Calculated properties

1. SrHg3 [P63/mmc], r2SCAN structure: hybrid DFT (HSE06) (ρ₀λ)_a, constant mean free path 15.6 ×10⁻¹⁶ Ω m², ρ₀λ product along c (constant mean free path approximation) 12.2 ×10⁻¹⁶ Ω m², resistivity-mean free path product ρλ in the constant-λ approximation (from the orientationally averaged conductivity) 14.3 ×10⁻¹⁶ Ω m²
2. tetragonal Ge3LaOs [I4mm, tetragonal], r2SCAN lattice parameters and atomic positions: LAK (ρ₀λ)_a, constant mean free path 25.7 ×10⁻¹⁶ Ω m², ρ₀λ product along c (constant mean free path approximation) 13.5 ×10⁻¹⁶ Ω m², resistivity-mean free path product ρλ in the constant-λ approximation (from the orientationally averaged conductivity) 19.7 ×10⁻¹⁶ Ω m²
3. orthorhombic RhSi [Pnma, orthorhombic], r2SCAN cell and atomic positions, with c > a > b: DFT (r2SCAN) (ρ₀λ)_a, constant mean free path 109 ×10⁻¹⁶ Ω m², ρ₀λ product along b (constant mean free path approximation) 15.8 ×10⁻¹⁶ Ω m², ρ₀λ product along c (constant mean free path approximation) 30.6 ×10⁻¹⁶ Ω m², resistivity-mean free path product ρλ in the constant-λ approximation (from the orientationally averaged conductivity) 28.6 ×10⁻¹⁶ Ω m²
4. tetragonal Ir5Sn7 [I4mm, tetragonal], r2SCAN lattice parameters and atomic positions: DFT-PBEsol (ρ₀λ)_a, constant mean free path 25.1 ×10⁻¹⁶ Ω m², ρ₀λ product along c (constant mean free path approximation) 29.4 ×10⁻¹⁶ Ω m², resistivity-mean free path product ρλ in the constant-λ approximation (from the orientationally averaged conductivity) 26.4 ×10⁻¹⁶ Ω m²
5. tetragonal HfSiTe [P4/nmm, tetragonal], r2SCAN lattice parameters and atomic positions: hybrid DFT (HSE06) (remark: without dispersion, so weakly bound layers or chains may lie too far apart) (ρ₀λ)_a, constant mean free path 19.7 ×10⁻¹⁶ Ω m², ρ₀λ product along c (constant mean free path approximation) 280 ×10⁻¹⁶ Ω m², resistivity-mean free path product ρλ in the constant-λ approximation (from the orientationally averaged conductivity) 28.6 ×10⁻¹⁶ Ω m²
6. NiAs-type NbS [P6_3/mmc, hexagonal], r2SCAN lattice parameters and atomic positions: DFT (r2SCAN) (remark: the lattice has imaginary phonons at 295 K in one or more functionals) (ρ₀λ)_a, constant mean free path 7.63 ×10⁻¹⁶ Ω m², ρ₀λ product along c (constant mean free path approximation) 8.54 ×10⁻¹⁶ Ω m², resistivity-mean free path product ρλ in the constant-λ approximation (from the orientationally averaged conductivity) 7.91 ×10⁻¹⁶ Ω m²
7. tetragonal Rh2Si2Y [I4/mmm, tetragonal]: RPBE (remark: not checked against measurements) (ρ₀λ)_a, constant mean free path 18.9 ×10⁻¹⁶ Ω m², ρ₀λ product along c (constant mean free path approximation) 11.4 ×10⁻¹⁶ Ω m², directionally averaged resistivity–mean free path product, constant-λ approximation 15.5 ×10⁻¹⁶ Ω m²
8. orthorhombic InLi2 [Cmcm, orthorhombic], crystal structure from r2SCAN, cell edges c, a, b in order of increasing length: hybrid DFT (HSE06) (ρ₀λ)_a, constant mean free path 16.3 ×10⁻¹⁶ Ω m², ρ₀λ product along b (constant mean free path approximation) 22.7 ×10⁻¹⁶ Ω m², ρ₀λ product along c (constant mean free path approximation) 12.3 ×10⁻¹⁶ Ω m², resistivity-mean free path product ρλ in the constant-λ approximation (from the orientationally averaged conductivity) 16.1 ×10⁻¹⁶ Ω m²
9. tetragonal GeLi [I4_1/amd, tetragonal], r2SCAN lattice parameters and atomic positions: DFT (r2SCAN) (ρ₀λ)_a, constant mean free path 17.2 ×10⁻¹⁶ Ω m², ρ₀λ product along c (constant mean free path approximation) 21.1 ×10⁻¹⁶ Ω m², resistivity-mean free path product ρλ in the constant-λ approximation (from the orientationally averaged conductivity) 18.3 ×10⁻¹⁶ Ω m²
10. orthorhombic Au2Lu5Te2 [Cmce, orthorhombic], structure optimized with r2SCAN, axes chosen so that a > c > b: DFT (r2SCAN) (remark: without dispersion, so weakly bound layers or chains may lie too far apart) (ρ₀λ)_a, constant mean free path 82.5 ×10⁻¹⁶ Ω m², ρ₀λ product along b (constant mean free path approximation) 32.0 ×10⁻¹⁶ Ω m², ρ₀λ product along c (constant mean free path approximation) 24.8 ×10⁻¹⁶ Ω m², resistivity-mean free path product ρλ in the constant-λ approximation (from the orientationally averaged conductivity) 35.8 ×10⁻¹⁶ Ω m²
11. orthorhombic La2Ni2Zn [Immm, orthorhombic], structure optimized with r2SCAN, axes chosen so that c > b > a: hybrid DFT (HSE06) (ρ₀λ)_a, constant mean free path 14.0 ×10⁻¹⁶ Ω m², ρ₀λ product along b (constant mean free path approximation) 15.8 ×10⁻¹⁶ Ω m², ρ₀λ product along c (constant mean free path approximation) 30.3 ×10⁻¹⁶ Ω m², resistivity-mean free path product ρλ in the constant-λ approximation (from the orientationally averaged conductivity) 17.9 ×10⁻¹⁶ Ω m²
12. ScAu4 [I4/m], r2SCAN structure: DFT (r2SCAN) (ρ₀λ)_a, constant mean free path 16.6 ×10⁻¹⁶ Ω m², ρ₀λ product along c (constant mean free path approximation) 16.8 ×10⁻¹⁶ Ω m², resistivity-mean free path product ρλ in the constant-λ approximation (from the orientationally averaged conductivity) 16.7 ×10⁻¹⁶ Ω m²